Computed values

When a Ga atom (bonded to 4 O; 3.12 Å from the defect) at interstitial H (charge -1; as H on metal; nearest metals Ga at 1.6 Å, Zn at 1.7 Å, Ga at 3.1 Å, Ga at 3.1 Å and Ga at 3.1 Å) in low-density amorphous InGaZnO4 (5.53 g/cm³) is calculated with DFT-r2SCAN (remark: not checked against measurements; a learned potential made the glass; usually not the lowest form at this charge; without the cell's charged background, about 0.2 eV higher per unit of positive charge; with the core hole its sign may differ), the ΔEB(Ga 1s, initial state) with respect to the pristine-film Ga average is -0.53 eV and the ΔEB(Ga 1s, initial state) with respect to the same site in the defect-free cell is 0.01 eV.